DFT results

- (101̄0)-oriented wurtzite BP surface, 11.0 Å slab: WC CBM depth below vacuum 4.27 eV
- ordered InTe₀.₂₅Se₀.₂₅S₀.₅ in #6, two-dimensional (2D) nanosheet, 1 monolayer: HSE06@PBE (remark: doubtful) CBM depth below vacuum 4.36 eV
- Bi4TeS5, sheet: PBE+D3(BJ) CBM depth below vacuum 5.29 eV
- (112̄0)-oriented ordered Cd₀.₇₅Zn₀.₂₅Se₀.₅Te₀.₅ surface in #156, 8.9 Å slab: DFT (PBE) CBM depth below vacuum 4.02 eV
- (010)-oriented ordered Sc₀.₄In₀.₄Al₀.₂N surface in #44, 6.8 Å slab: AM05 CBM depth below vacuum 2.74 eV
- Sb₂Se₂S, two-dimensional (2D) nanosheet: PBEsol+D3(BJ) (remark: doubtful) CBM depth below vacuum 4.43 eV
- (100)-oriented InAl₂P₂As surface in #44, 8.0 Å slab: PBE0@PBE CBM depth below vacuum 3.54 eV
- Cu2O in Pn-3m, (111) surface, 9.9 Å film: PBEsol+D3 CBM depth below vacuum 4.38 eV; vs expt.: Cu2O (cuprite, Pn-3m): electron affinity = 3.1 eV (300 K, approximate value)
- Ge5Si in Imm2, (010) surface, 18.2 Å film, hydrogen-capped: HSE06@PBE CBM depth below vacuum 3.63 eV
- (010)-oriented Ga₂AlN₃ surface in #71, 6.2 Å slab: DFT (LDA) CBM depth below vacuum 4.49 eV
- (100)-oriented SnO₂ surface in #137, 10.8 Å slab: hybrid DFT (HSE06) CBM depth below vacuum 6.03 eV; vs expt.: SnO2 (P42/mnm): electron affinity = 4.3 eV
- orthorhombic CrVO4 in Cmcm, (110) surface, 9.2 Å film: DFT (PBEsol) CBM depth below vacuum 4.70 eV